First-principles data

According to SevenNet-l3i5 (machine-learned potential), Ag1 C2 K1 Mo2 in P-6m2 (+1.5% uniaxial strain along [0001]) has a volume of 16 Å³ per atom. According to LAK, CuInTe2 (copper indium telluride) in C2/m has a density of states within about 0.2 eV of the Fermi level of 0.608 states/eV per atom and a mean Fermi velocity of 5.557 10⁵ m/s. According to LDA, a 2D sheet of VCl3 (vanadium(III) chloride) (remark: not the ground state) has a work function of 5.9 eV. According to EAM (force field), Mo4 W3 in R3m has a bulk modulus of 294 GPa. According to PBE+U, Ga1 I1 Mn1 Te2 in P2/m has a largest spin moment on one atom of 4.530 μB. According to r²SCAN, Ti2V2Si3Ge in Pm (-1.2% uniaxial strain along [100]) has a lattice constant a of 4.848 Å, a lattice constant b of 3.649 Å, a lattice constant c of 6.384 Å, a density of 5.214 g/cm³, a mean distance to the nearest neighbour of 2.452 Å and a shortest distance from Ti to its first shell of neighbours of 2.477 Å. At the LDA level, ordered W0.5Mo0.5S1.5Te0.5 in P3m1 (+1.5% shear strain between [1-100] and [0001]) shows a theoretical smallest direct gap of 1.243 eV. According to LDA, Co3 Pt4 Sn4 in P3m1 has a density of states within about 0.4 eV of the Fermi level of 0.829 states/eV per atom, a spin polarisation near the Fermi level of -6.45 % and a largest spin moment on one atom of 0.282 μB. According to WC, Y3AlIn2N6 in P31m has a theoretical band gap of 0.7 eV. According to GGA-PBEsol, HfNb2TiC4 in C2/m (+2.4% biaxial strain in the (001) plane, other dimensions held) has a mean distance to the nearest neighbour of 2.211 Å, a shortest distance from Hf to its first shell of neighbours of 2.267 Å and a longest distance from Hf to its first shell of neighbours of 2.302 Å. According to LDA, B7 N8 Sb1 in P-6m2 has a density of states within about 0.4 eV of the Fermi level of 0.110 states/eV per atom. At the GGA-PBE level, chalcopyrite silver aluminum telluride (+1.6% biaxial strain in the (001) plane, other dimensions held) (remark: doubtful) shows a static dielectric constant of 11.